Calculations on the reaction 3 Ir(EtCp)(cod)(g) + 10 SiH3Cl(g) → Ir3Si5(s) + 3 cyclo[C(CHCH3)CHCHCHCH](g) + 3 CHCCCH(g) + 5 SiCl2(g) + 6 C2H2(g) + 51/2 H2(g) (cod: 1,5-cyclooctadiene) with rev-vdW-DF2 (remark: this method missed its lab check, putting depositions too far uphill) yield a reaction energy without zero-point or thermal corrections of 33.00 eV, a ΔG_rxn (200 °C, each gas at 1 bar) of 8.72 eV, a ΔG_rxn (300 °C, each gas at 1 bar) of 4.48 eV and a ΔG_rxn (400 °C, each gas at 1 bar) of 0.19 eV.
Calculations on MoOCl4 adsorbed on a full inhibitor layer of (dimethylamino)trimethylsilane (bound by SiMe3(NMe2) → SiC5H14N* + ½ H2; 2.0 per nm²), less one molecule per cell, on clean (110) surface of molybdenum (1.54 nm² cell, gas at 10 Pa) with transition-state theory on r2SCAN+rVV10 (remark: not checked against measurements; with estimated vibrations) yield a log10 of the equilibrium fractional coverage by the intact molecule at 400 °C, ignoring reactions of 0.0.
With optB88-vdW//rev-vdW-DF2, we obtain for Al(CH3CH(CH2)CH3)F2/CoAl(110) (Al/Co-terminated) (remark: the same calculation in rev-vdW-DF2 missed its lab check on binding energies) a harmonic-oscillator adsorption free energy at 10 Pa, 200 °C of -0.62 eV, a harmonic-oscillator adsorption free energy at 10 Pa, 300 °C of -0.33 eV and a harmonic-oscillator adsorption free energy at 10 Pa, 400 °C of -0.04 eV.
With HSE06 on r2SCAN+rVV10 geometries, we obtain for La on the Hf sublattice at the 180° domain boundary on (110) in polar orthorhombic Hf0.5Zr0.5O2 (Pca2_1, No. 29) (with the tetragonal pattern reversed and the polar layers in register, cations ordered in planes that alternate along c, charge -1, defect at (0, 0, 0) of the non-polar parent's cell, one defect per 74 Å² of wall) (remark: not checked against measurements; uncorrected for its images' field, which can attract the wall) an abs(E_domain 1 − E_domain 2) of the defect of 0.003 eV.
Calculations on Al0.67Sc0.33N:B (8.33 cat%), layered hexagonal structure with the layers fixed flat (clamped to the wurtzite phase's (0001) plane at +1% biaxial strain, one quasi-random Al28Sc16B4N48 cell) with r2SCAN+rVV10 (remark: not checked against measurements) yield an a lattice parameter of 3.278 angstrom and a cell parameter c of 4.548 angstrom.
Calculations on gaseous WO2Me2 (name: dimethyldioxotungsten) with ωB97M-V//ωB97X-D3(BJ) yield a ΔE_relax (cation, neutral geometry → cation geometry) of -0.29 eV and an energy change on structural relaxation of the anion after vertical electron attachment of -0.48 eV.
With HSE06 on r2SCAN geometries, we obtain for a Ga atom (bonded to 4 O at 1.81 to 1.89 Å) (the 3rd highest in coupling of 3 such) in amorphous In-Ga-Zn oxide (In:Ga:Zn = 1:2:1) (defect-free, quenched sample 4) (remark: such values missed their lab check; a learned potential made the glass) a ⁷¹Ga QCC (C_Q) of -14.9 MHz.
Calculations on W on the In site next to an In vacancy in ZnGaInO4 (No. 10) (Ga and Zn ordered in rows, charge +2, spin 1, on the In site with 6 O at a mean 2.19 Å and the In site with 6 O at a mean 2.19 Å, about C2 symmetry, nucleus: O with 2 Ga at 1.87 to 2.20 Å and 2 Zn at 1.97 Å, 2.94 Å from the atom with the most spin, mean of 2 alike) with DD-PBE0 on HSE06 geometries yield a ¹⁷O isotropic hyperfine coupling constant of -1.82 MHz, an anisotropic ¹⁷O hyperfine coupling constant b (A∥ = a + 2b) of -2.29 MHz and a site spin magnetisation (Voronoi-cell integration) of 0.023 electrons.
With HSE06, we obtain for B on the Si site next to an O vacancy in α-quartz SiO2 (No. 154) (charge 0, spin 1/2, about C1 symmetry, nucleus: Si with 3 O at 1.62 to 1.63 Å, with the most spin) (remark: the isotropic part lacks core polarization) a ²⁹Si A-tensor principal component of least magnitude of -1109 MHz, a middle principal silicon-29 HFC value by magnitude of -1109 MHz and a ²⁹Si HF tensor principal value Aii (largest in magnitude) of -1283 MHz.
Calculations on N on O's site in amorphous In-Ga oxide (In:Ga = 2:1) (at an O site originally bonded to Ga at 1.85 Å, In at 2.07 Å, In at 2.11 Å) with r2SCAN (remark: a learned potential made the glass; not checked against measurements, and a related check on crystals missed; the RPA puts such levels lower in energy; one site in one model; may include the glass's own relaxation) yield a transition level (+1/-1) below Ec of 0.66 eV.
With r2SCAN-D4//ωB97X-D3(BJ), we obtain for the gas-phase dissociative electron attachment e⁻ + SbMe2(NHMe) → SbMe(NHMe) + CH3⁻ (remark: not checked against measurements) a thermochemical threshold at 0 K of 2.33 eV.
Calculations on the isolated neutral Hf–Os diatomic system (lowest electronic state found, classical scattering by the repulsive part of the potential, by centre-of-mass energy) with scalar-relativistic r2SCAN (remark: not checked against measurements) yield an elastic momentum-transfer cross section Qm at 100 eV of 4.93 Å², an elastic momentum-transfer cross section Qm at 300 eV of 3.43 Å², an elastic momentum-transfer cross section Qm at 1000 eV of 2.11 Å² and an elastic momentum-transfer cross section Qm at 3000 eV of 1.26 Å².
With ωB97M-V/SMD//B3LYP-D4 with no outer waters and a literature proton hydration energy, we obtain for the acid dissociation [Fe(CH3N5)(OH)(H2O)4]²⁺ ⇌ [Fe(CH3N5)(OH)2(H2O)3]⁺ + H⁺ in water (ligand, in any protonation state: 5-aminotetrazolate) (remark: this method missed its lab check; the method's mean absolute error on like measurements is 4.1 log units) a pKa value at 25 °C of -0.6 and a ΔG°_rxn(25 °C) of -3.6 kJ/mol.
Calculations on Ag on the In site in cubic In2O3 (on the 24d site with 6 O neighbours at a mean 2.19 Å) with DD-RSH-CAM (remark: less sure for a partly filled d or f shell; the host's gap may be too wide) yield a donor level (+1/0) above Ev of 1.60 eV, a donor level (+1/0) below Ec of 2.07 eV, an acceptor level (0/-1) above Ev of 2.31 eV and an acceptor level (0/-1) below Ec of 1.37 eV.
With r2SCAN with HSE06 band edges, we obtain for Pt on the Zr site in monoclinic ZrO2 (in the growth that favours it most, with chemical potentials relative to the elements of 0 eV for Pt and -9.04 eV for Zr) (remark: not checked against measurements) a defect formation energy with EF halfway between the VBM and CBM of 1.46 eV.
Calculations on gaseous MoO2Cl(NEt2) (name: chloro(diethylamido)dioxomolybdenum) with ωB97M-V without VV10//ωB97X-D3(BJ) yield a μ of 5.08 D.
With CCSD(T)//ωB97X-D3(BJ), we obtain for the MoO2(NH2) + Cl⁻ channel of DEA to gaseous MoO2Cl(NH2) (remark: not checked against measurements; some of this molecule's thresholds have a large triples correction) a thermochemical threshold at 0 K of 0.74 eV.
With RPBE//rev-vdW-DF2, we obtain for the reaction SiCl3N(C(CH3)(NCH3))(CH3)* → SiCl2N(C(CH3)(NCH3))(CH3)* + Cl* on Ru/Si-terminated CsCl-type RuSi(110) (remark: an adsorbed state has a lower form, perhaps behind a barrier; a lower, chelated state may have been missed; the reactant is unbound in this method, so this means little) a forward activation barrier from the adsorbed reactant of 1.32 eV.
Calculations on the reaction [C6H13S]* + MoCl5 → Cl* + [C6H13S]MoCl4 at a full inhibitor layer of hexanethiol (bound by HexSH + OH* → C6H13S* + H2O; 4.5 per nm²), less one molecule per cell, on amorphous Al2O3 surface with an OH density of 7.2 nm⁻² (1.11 nm² cell) with rev-vdW-DF2//r2SCAN+rVV10 (remark: not checked against measurements; one patch of a glass that a learned potential made; the separated products may be too high; the slab has a lower form) yield a net reaction energy with reactants and products at infinite separation of -0.13 eV.
With r2SCAN+rVV10, we obtain for one HCl molecule in P-doped silica glass (PSG, atomic P/Si = 1/8, Si32P4O74 supercell) (at one cell's lowest site, centred 2.68 Å from the nearest atom of the undisturbed glass, closest contact H to O 1.59 Å, at rest) (remark: the glass is a bond-switching model; for the intact gas, which may also react with the glass) a highest harmonic vibrational wavenumber of the guest in the rigid glass of 2060 cm-1, a 2nd largest harmonic wavenumber of the guest species with the host immobilized of 840 cm-1, a 3rd highest harmonic vibrational wavenumber of the guest in the rigid glass of 660 cm-1, a rigid-host harmonic frequency ω of guest mode 4 (in descending order of frequency) of 180 cm-1, a rigid-host harmonic frequency ω of guest mode 5 (in descending order of frequency) of 140 cm-1 and a rigid-host harmonic frequency ω of guest mode 6 (in descending order of frequency) of 50 cm-1.
Calculations on an adatom of O on free-standing puckered monolayer GeSe with r2SCAN+rVV10 (remark: the same atoms are lower as another defect; an unsure charge correction; such values missed their lab check) yield a transition level (0/-2) above Ev of 1.15 eV, a transition level (0/-2) below Ec of 0.45 eV and an ε(0/-2) − E_vac of -3.83 eV.
Calculations on an isolated pair of neutral Ti and Cd atoms (lowest electronic state found, relative to the separate atoms) with scalar-relativistic ωB97M-V (remark: not checked against measurements) yield a potential energy of interaction with the atoms 2.2 Å apart of 1.690 eV, a potential energy of interaction with the atoms 2.4 Å apart of 0.822 eV and a potential energy of interaction with the atoms 2.6 Å apart of 0.438 eV.
Calculations on gaseous SiH2 (name: silylene) with binary-encounter-Bethe (BEB) theory on Hartree-Fock orbitals with an ωB97M-V threshold (remark: not checked against measurements) yield a total ionisation cross section σ_ion for 70 eV electrons of 4.74 Å², a total ionisation cross section σ_ion for 100 eV electrons of 4.28 Å², a total ionisation cross section σ_ion for 200 eV electrons of 3.04 Å², a total ionisation cross section σ_ion for 500 eV electrons of 1.64 Å² and a total ionisation cross section σ_ion for 1000 eV electrons of 0.962 Å².
With HSE06, we obtain for an O vacancy in amorphous Ga-Zn oxide (Ga:Zn = 1:2) (156-atom sample no. 6) (remark: a learned potential made the glass; not checked against measurements) a migration energy for long-range transport measured from the global-minimum site, charge state +2 of 1.16 eV.